* non-crystalline SiO2 with 4.1 surface OH groups per square nanometer, imidazole adsorbed, 1.45 nm² surface unit cell, gas-phase pressure of 10 Pa: transition-state theory on optB88-vdW//r2SCAN+rVV10 (remark: not checked against measurements; one patch of a glass that a learned potential made; the slab has a lower form) log₁₀ of the equilibrium fractional surface coverage of the undissociated molecule at 250 °C, reactions excluded -0.1
* zirconium nitride (Fm-3m, cubic), sheared along [11-2] on (111), cell otherwise free to relax: RPBE true shear stress at a shear strain of 1.4% 2.19 GPa, true shear stress at a shear strain of 3.5% 5.56 GPa, true shear stress at a shear strain of 7% 11.2 GPa, true shear stress at a shear strain of 10.5% 16.5 GPa, true shear stress at a shear strain of 14% 21.3 GPa, true shear stress at a shear strain of 17.5% 25.3 GPa
* F-for-O substitution in amorphous In-Ga oxide with 2 In to every 1 Ga, charge -1, as a fluoride ion, with two electrons trapped near it, with F bonded to Ga at 1.99 Å, In at 2.13 Å, In at 2.20 Å: r2SCAN (remark: a learned potential made the glass) highest harmonic wavenumber of the defect with the host atoms frozen 488 cm⁻¹, Bader effective charge of that F -0.80 e
* trimethyl(pyrrolidino)silane adsorbed on hydroxylated monoclinic HfO2(-111), with 2.3 terminal OH and 2.3 bridging OH per nm², coverage 0.76 per nm², intact: HSE06-D3//r2SCAN+rVV10 (remark: not checked against measurements) adsorption energy (negative if bound) -1.45 eV
* the gas-phase reaction Sr(OEt)2 → SrH(OEt) + MeCHO: ωB97M-V//PBE0-D3(BJ) (remark: not checked against measurements) ΔH(298 K) of reaction 216.3 kJ mol⁻¹, Gibbs free energy of reaction at 298 K and 1 bar 167 kJ mol⁻¹, Gibbs free energy of reaction at 500 K and 1 bar 131 kJ mol⁻¹, Gibbs free energy of reaction at 700 K and 1 bar 95 kJ mol⁻¹
* the reaction MoO2Cl2(g) + 3 SiH3CH3(g) → MoSi2(s) + SiCl2(g) + 2 CO(g) + 15/2 H2(g) + CH3(g): RPBE//rev-vdW-DF2 (remark: this method missed its lab check, putting depositions too far uphill) electronic contribution to the reaction energy 6.10 eV, reaction free energy ΔG(T = 200 °C, pi = 1 bar for each gas) 0.91 eV, reaction free energy ΔG(T = 300 °C, pi = 1 bar for each gas) 0.02 eV, reaction free energy ΔG(T = 400 °C, pi = 1 bar for each gas) -0.89 eV
* a single Mo adatom on one layer of pseudomorphic W on Mo(110): transition-state theory on RPBE with r2SCAN+rVV10's prefactor (remark: not checked against measurements; the added element's arrangement is assumed) hopping rate per path in the easiest direction at 25 °C 0.66 s⁻¹, hopping rate per path in the easiest direction at 100 °C 210 s⁻¹, hopping rate per path in the easiest direction at 250 °C 150000 s⁻¹, hopping rate per path in the easiest direction at 400 °C 5.8e+06 s⁻¹
* amorphous Al2O3 with 7.2 OH per nm², reaction O-H* + AlMe2(OiPr) → O-AlMe(OiPr)* + CH4 (AlMe2(OiPr) = isopropoxodimethylaluminium) at a full inhibitor layer of (dimethylamino)trimethylsilane (bound by SiMe3(NMe2) + H* → SiC3H9* + C2H7N; 2.7 per nm²), less one molecule per cell,, 1.11 nm² cell: r2SCAN+rVV10 (remark: one patch of a glass that a learned potential made; the slab has a lower form) Bader charge on the reacting O atom in the transition state -1.57 e, Bader charge on the reacting H atom in the transition state 0.47 e, Bader charge on the reacting Al atom in the transition state 2.49 e, Bader charge on the reacting C atom in the transition state -0.68 e
* wurtzite ZnO with Ge on 4.17% of the cation sites and compensating vacancies on 4.17% of the cation sites, stress-free, one quasi-random Zn44Ge2O48 cell: r2SCAN (remark: not checked against measurements) clamped static relative permittivity perpendicular to the c axis 8.93, static k value along c at fixed strain 10.44
* Y-doped layered hexagonal AlN (8.33% of cation sites, layers held flat), zero stress, one Al44Y4N48 special quasirandom structure (SQS): HSE06 on r2SCAN+rVV10 geometries (remark: not checked against measurements) valence-band maximum relative to that of the wurtzite phase, aligned at the anions 1.03 eV, CBO with respect to the wurtzite phase (anion-aligned, positive if higher than in wurtzite) 0.16 eV
* gas-phase dissociation SnEt2Cl2 → SnEtCl2 + C2H5: ωB97M-V//ωB97X-D3(BJ) (remark: not checked against measurements) dissociation energy at 0 K 2.70 eV
* H-passivated Si(001)-(2×1), reaction GaCl3(g) + H* → GaCl2* + HCl(g) (exchange with a surface group; the two bonds swap partners) at a surface Si atom, 2.36 nm² slab cell: ωB97M-V//r2SCAN+rVV10 with a CCSD(T) cluster correction (remark: not checked against measurements) activation energy from the adsorbed state 1.47 eV, transition-state energy relative to the separated reactants 0.82 eV, activation energy of the reverse reaction starting from the adsorbed products 0.98 eV, Ea,overall incl. desorption (largest energy increase from any state to a later one) 1.47 eV
* the gas-phase reaction ZrCl3I → ZrCl3 + I: r2SCAN-D4//PBE0-D3(BJ) (remark: not checked against measurements) BDE at 298 K 330.1 kJ mol⁻¹
* gas-phase ligand exchange Ti(N(CH3)2)4 + Al(CH3)3 → Ti(N(CH3)2)3(CH3) + Al(N(CH3)2)(CH3)2: transition-state theory with Eckart tunneling on PW6B95-D3(BJ)//ωB97X-D3(BJ) (remark: not checked against measurements; overstated, as the saddle lies below the reactants) log10 of the high-pressure-limit rate constant (cm³ molecule⁻¹ s⁻¹) at 100 °C -16.0, log10 of the high-pressure-limit rate constant (cm³ molecule⁻¹ s⁻¹) at 200 °C -16.0, log10 of the high-pressure-limit rate constant (cm³ molecule⁻¹ s⁻¹) at 300 °C -15.9, log10 of the high-pressure-limit rate constant (cm³ molecule⁻¹ s⁻¹) at 400 °C -15.8
* amorphous AlF3, reaction Al* + 3 F* + Hhfac(g) → Al vacancy + AlF2(hfac)(g) + HF(g) at a top Al atom (originally bonded to 5 F), 1.39 nm² cell: ωB97M-V//r2SCAN+rVV10 (remark: r2SCAN+rVV10 missed its lab check on which materials etch; one site of one small amorphous model) overall reaction energy per atom removed 3.27 eV
* amorphous multicomponent oxide with In, Ga and Zn cations in a mole ratio of 1:3:2, O atom (bonded to 2 In, 1 Ga and 1 Zn; 3.16 Å from the defect) at interstitial H (charge -1; as H on metal; nearest metals In at 1.7 Å, Zn at 1.9 Å, Ga at 2.3 Å, Ga at 2.9 Å and In at 3.3 Å): LAK on r2SCAN geometries (remark: such values missed their lab check; a learned potential made the glass; usually not the lowest form at this charge) ¹⁷O quadrupole coupling constant (C_Q) 1.65 MHz
* the gas-phase dissociation CuCp(OH2) → CuCp + H2O: ωB97M-V//ωB97X-D3(BJ) (remark: not checked against measurements) dissociation energy at 0 K 0.83 eV
* amorphous InGaZnO4 of low density (4.75 g/cm³), H atom (neighbours Ga at 1.62 Å (which has 3 O), In at 2.13 Å (4 O); nearest O at 2.80 and 2.80 Å) at an O vacancy holding two H (charge +2; as one H on metal and a hydroxyl; the missing O was bonded to 2 In and 1 Ga; nearest metals Ga at 1.7 Å, In at 2.0 Å, In at 2.3 Å, In at 3.6 Å and Zn at 4.6 Å): r2SCAN (remark: such values missed their lab check, which had only other elements; a learned potential made the glass) ²H QCC (C_Q) 0.078 MHz, asymmetry parameter η of the electric field gradient tensor 0.10
* outward fluorine transport at the (111)-oriented aluminum surface, F coverage 2.0 nm⁻², lowest-energy subsurface site (depth ≤ 2.15 Å) → lowest-energy adsorption site: r2SCAN+rVV10 on rescaled rev-vdW-DF2 geometries (remark: not checked against measurements) overall energy barrier without zero-point correction 0.38 eV
* amorphous In-Ga-Zn oxide (In:Ga:Zn = 1:1:4), O atom (bonded to 2 In and 2 Zn at 1.94 to 2.63 Å), defect-free, quenched sample 2: HSE06 on r2SCAN geometries (remark: such values missed their lab check; a learned potential made the glass) ¹⁷O quadrupole coupling constant (C_Q) 3.87 MHz
* OsAl(110) (CsCl type) + 0.5 ML self-adatoms (random lattice sites), mean over 2 configurations, 102 Å² surface unit cell: LAK + Boltzmann transport (remark: the same calculation in r2SCAN missed its lab check on pure metals; the bare face reconstructs in this cell) 1 − p, with p the Fuchs specularity parameter (0 for specular reflection) 0.750, Δρ·d per surface, thick-film limit, averaged over current directions 8.31 μΩ cm nm, dρ/d(1/t) per surface in the thick-film limit, J ∥ [001] 4.89 μΩ cm nm, dρ/d(1/t) per surface in the thick-film limit, J ∥ [1-10] 11.73 μΩ cm nm
* interstitial H in amorphous In-Ga-Zn oxide (In:Ga:Zn = 2:1:2), mean over sites: HISS + transition-state theory with r2SCAN prefactors (remark: a learned potential made the glass; not checked against measurements) log10 of the proton hop rate (s⁻¹) to another O, lowest-barrier hop, charge state +1, 100 °C 2.4, log10 of the proton hop rate (s⁻¹) to another O, lowest-barrier hop, charge state +1, 250 °C 5.5, log10 of the proton hop rate (s⁻¹) to another O, lowest-barrier hop, charge state +1, 400 °C 7.1
* Sn(OH)3⁻ + F dissociation channel of electron attachment to an isolated SnF(OH)3 molecule: CCSD(T)//ωB97X-D3(BJ) (remark: not checked against measurements) reaction threshold energy from thermochemistry at 0 K 1.88 eV
* amorphous In-Ga-Zn oxide (In:Ga:Zn = 4:1:1), In atom (bonded to 5 O; 3.86 Å from the defect) at interstitial H (charge -1; as H on metal; nearest metals In at 1.9 Å, Zn at 2.0 Å, In at 2.0 Å, Ga at 3.2 Å and In at 3.5 Å): r2SCAN (remark: such values missed their lab check, which had only other elements; a learned potential made the glass; usually not the lowest form at this charge) ¹¹⁵In C_Q 109 MHz, asymmetry parameter η of the electric field gradient tensor 0.69